First-principles data

[LDA] TaAlCu₄ [F-43m]: D(E) averaged from about 0.2 eV below to about 0.2 eV above EF = 0.888 states/eV per atom
[OFR2] SrAu2InSn [Imm2]: D(E) averaged from about 0.2 eV below to about 0.2 eV above EF = 0.431 states/eV per atom
[optB88-vdW] Ti₄ZnInN₂ [P-6m2]: D(E) averaged from about 0.2 eV below to about 0.2 eV above EF = 0.502 states/eV per atom
[GGA-PBEsol] In₃SbP₂As₂ [Amm2]: D(E) averaged from about 0.2 eV below to about 0.2 eV above EF = 0.280 states/eV per atom
[HSE] BaCuIn₃ [Pm-3m]: D(E) averaged from about 0.2 eV below to about 0.2 eV above EF = 0.582 states/eV per atom
[LDA] MnNi3Ga2 [P-3m1], +1.5% biaxial strain in the (0001) plane: D(E) averaged from about 0.2 eV below to about 0.2 eV above EF = 0.615 states/eV per atom, spin polarisation in the vicinity of the Fermi level = -26.87 %, max. atomic spin moment ms = 3.397 μB
[LDA] SnTe₂ [R-3m], lattice parameters set to TiTe₂ values: D(E) averaged from about 0.2 eV below to about 0.2 eV above EF = 0.657 states/eV per atom, avg. Fermi velocity vF = 6.489 10⁵ m/s
[HSE] PtRh2Zn [Cmmm]: D(E) averaged from about 0.2 eV below to about 0.2 eV above EF = 0.539 states/eV per atom, avg. Fermi velocity vF = 6.558 10⁵ m/s
[PBEsol+D3(BJ)] Cd₂SnSiBi₄ [I-42m]: D(E) averaged from about 0.2 eV below to about 0.2 eV above EF = 0.291 states/eV per atom
[HSE] HfAl2Si [I-4m2]: D(E) averaged from about 0.2 eV below to about 0.2 eV above EF = 0.178 states/eV per atom, avg. Fermi velocity vF = 5.775 10⁵ m/s
[HSEsol] Ag₂Sb [Fm-3m]: D(E) averaged from about 0.2 eV below to about 0.2 eV above EF = 0.329 states/eV per atom, avg. Fermi velocity vF = 10.78 10⁵ m/s
[r2SCAN-L] Ni3Si [Pm-3m]: D(E) averaged from about 0.2 eV below to about 0.2 eV above EF = 0.581 states/eV per atom, avg. Fermi velocity vF = 1.491 10⁵ m/s
[GGA-PBEsol] LaCeIr₂Ga₆ [Amm2]: D(E) averaged from about 0.2 eV below to about 0.2 eV above EF = 0.957 states/eV per atom
[N12] ordered Ge₁.₅Si₁.₅C [Pmm2], at 3 gigapascals: D(E) averaged from about 0.2 eV below to about 0.2 eV above EF = 0.063 states/eV per atom
[HSE] NbAu₄ [I4/m]: D(E) averaged from about 0.2 eV below to about 0.2 eV above EF = 0.598 states/eV per atom
[GGA-PBEsol] YNiAuZn [R3m], +2.25% biaxial strain in the (0001) plane, other dimensions held: D(E) averaged from about 0.2 eV below to about 0.2 eV above EF = 0.578 states/eV per atom, avg. Fermi velocity vF = 5.297 10⁵ m/s, energy difference ΔE with respect to the unstrained lattice = 13.83 meV/atom, average of the two in-plane principal stresses (tension taken as positive) = 5.147 GPa
[TM] Zn3Y [Pm-3m]: D(E) averaged from about 0.2 eV below to about 0.2 eV above EF = 0.773 states/eV per atom, avg. Fermi velocity vF = 5.159 10⁵ m/s
[MS-PBEl] YIrP [P-62m]: D(E) averaged from about 0.2 eV below to about 0.2 eV above EF = 0.440 states/eV per atom
[LDA] Ta₃NbCN₃ [Pm]: D(E) averaged from about 0.2 eV below to about 0.2 eV above EF = 0.389 states/eV per atom
[HISS] CaNi₃ZnAl [P2/m], -1.5% [100] uniaxial strain: D(E) averaged from about 0.2 eV below to about 0.2 eV above EF = 0.358 states/eV per atom, energy difference ΔE with respect to the unstrained lattice = 1.187 meV/atom, uniaxial stress (tension positive) = -1.823 GPa
[r²SCAN] rock-salt InP [Fm-3m]: D(E) averaged from about 0.2 eV below to about 0.2 eV above EF = 0.507 states/eV per atom, avg. Fermi velocity vF = 6.991 10⁵ m/s
[LAK] RuPt₂Li [P4/mmm], lattice parameters set to RuPt₂Au values: D(E) averaged from about 0.2 eV below to about 0.2 eV above EF = 0.912 states/eV per atom, avg. Fermi velocity vF = 4.090 10⁵ m/s
[LDA] RhPdCu₆ [P4/mmm] (remark: doubtful): D(E) averaged from about 0.2 eV below to about 0.2 eV above EF = 0.697 states/eV per atom
[BLYP] BaAuZnIn [R3m]: D(E) averaged from about 0.2 eV below to about 0.2 eV above EF = 0.839 states/eV per atom, avg. Fermi velocity vF = 3.827 10⁵ m/s